With r²SCAN, we obtain for monoclinic Sn4Pb2Se3Te3 (110) [P2/m, #10] (3.8 Å film) a conduction band minimum below the vacuum level of 4.06 eV.